Computed values

ordered Mg0.75Cd0.25Te (P-43m), Cu at the Cd position (CuCd), an ordered alloy
functional: DD-RSH-CAM
remark: spin-orbit coupling matters here, and is left out; a charge may not be stable; less sure for a partly filled d or f shell; this method missed its lab check
acceptor ionization energy (0/-): 1.57 eV
charge-state transition level (0/-) under the CBM: 1.78 eV

cubic Y2O3 (Ia-3), Co interstitial (Co_i)
functional: DD-RSH-CAM
remark: a lower state may be missing; less sure for a partly filled d or f shell; a charge may not be stable; the carriers may be the host's own; the host's gap may be too wide; this method missed its lab check
charge-state transition level (4+/3+) referenced to the VBM: 0.70 eV
charge-state transition level (4+/3+) under the CBM: 6.38 eV

ZnSe, Ge at the Zn position (GeZn), in its lowest form at each charge
functional: DD-r2SCAN
remark: not checked against measurements
charge-state transition level (+/0) referenced to the VBM: 1.46 eV
shift per unit pressure of the (+1/0) defect level measured from the valence band edge, E_T − E_V: 24 meV/GPa
pressure coefficient of the (+1/0) transition level relative to the conduction band, as depth below the CBM: 45 meV/GPa

monoclinic HfO2 (P21/c), vacancy–C defect pair (VO–CO), on the O site with 4 Hf neighbours at a mean 2.20 Å and the O site with 3 Hf neighbours at a mean 2.08 Å, net spin 1 μB at charge +3 and 0 μB at charge +2, in a metastable form at charge +3
functional: r2SCAN
remark: it has rearranged away from the named sites; one charge is never the lowest (negative U); this method missed its lab check
charge-state transition level (3+/2+) referenced to the VBM: 1.25 eV
charge-state transition level (3+/2+) under the CBM: 3.33 eV

wurtzite BeO (P63mc), Nb on Be's site
functional: DD-RSH-CAM
remark: less sure for a partly filled d or f shell; a charge may not be stable; the host's gap may be too wide
charge-state transition level (-/2-) referenced to the VBM: 9.81 eV
charge-state transition level (-/2-) under the CBM: 1.86 eV
charge-state transition level (2-/3-) referenced to the VBM: 9.97 eV
charge-state transition level (2-/3-) under the CBM: 1.70 eV

α-Al2O3 (R-3c), As on Al's site, net spin 1 μB at charge +1 and 0 μB at charge 0
functional: HSE06
remark: one charge is never the lowest (negative U)
charge-state transition level (+/0) referenced to the VBM: 3.44 eV
donor ionization energy (+/0): 4.67 eV

a-SiOₓ, x = 1.5, with a single Ni interstitial, mean over cells' lowest sites
functional: PBEsol on r2SCAN geometries
remark: not checked against measurements; the glass is a bond-switching model
acceptor ionization energy (0/-): 2.29 eV

Si, Te–Bi defect pair (TeSi–BiSi), net spin 1 μB at charge +2 and 0 μB at charge +1
functional: r2SCAN
remark: one charge is never the lowest (negative U); it has rearranged away from the named sites; the pair isn't bound at some charges; one charge would lose its carrier to a band; this method missed its lab check
charge-state transition level (2+/+) referenced to the VBM: -0.11 eV
charge-state transition level (2+/+) under the CBM: 0.88 eV

ordered Hf0.5Zr0.5O2 (P-1), Pt at the Zr position (PtZr), an ordered alloy
functional: DD-RSH-CAM
remark: spin-orbit coupling matters here, and is left out; less sure for a partly filled d or f shell; the carriers may be the host's own; a charge may not be stable
charge-state transition level (2+/+) referenced to the VBM: 1.15 eV
charge-state transition level (2+/+) under the CBM: 5.38 eV

low quartz (SiO2), H–S defect pair (H_i–S_O), net spin 1 μB at charge 0 and 0 μB at charge -1, in a metastable form at charge -1
functional: HSE06
remark: one charge is never the lowest (negative U)
acceptor ionization energy (0/-): 4.76 eV
charge-state transition level (0/-) under the CBM: 3.07 eV

C on S's site beside C on S's site across the layer in free-standing monolayer 2H-WS2
functional: dielectric-dependent range-separated hybrid r2SCAN
remark: such values missed their lab check
charge-state transition level (-/2-) referenced to the VBM: 2.48 eV
charge-state transition level (-/2-) under the CBM: 0.44 eV
(-1/-2) charge transition level relative to the vacuum level: -3.95 eV

InAl3As4 (P-43m), interstitial Ru, an ordered alloy
functional: G0W0@r2SCAN + r2SCAN relaxation energies
remark: a lower state may be missing; less sure for a partly filled d or f shell; not converged with the cell's size; not checked against measurements
charge-state transition level (2+/+) referenced to the VBM: 0.65 eV